According to r2SCAN, N trapped at a vacancy of Nb in NbAl3 [I4/mmm] (N next to 5 Al) (remark: not checked against measurements) has a binding energy of interstitial N to the vacancy (positive if they attract, without zero-point energy) of 1.35 eV and a binding energy of interstitial N to the vacancy (positive if they attract, with zero-point energy) of 1.36 eV.
According to r2SCAN+rVV10 on rescaled r2SCAN geometries, N trapped at a vacancy in Os [P63/mmc] (N next to 3 Os) (remark: not checked against measurements) has a binding energy of interstitial N to the vacancy (positive if they attract, without zero-point energy) of 2.29 eV and a binding energy of interstitial N to the vacancy (positive if they attract, with zero-point energy from r2SCAN) of 2.34 eV.
At the r2SCAN level, N trapped at a vacancy in Ag [Fm-3m] (N next to 5 Ag) (remark: not checked against measurements; a site further from the vacancy may bind it more) shows a binding energy of interstitial N to the vacancy (positive if they attract, without zero-point energy) of 0.09 eV and a binding energy of interstitial N to the vacancy (positive if they attract, with zero-point energy) of 0.10 eV.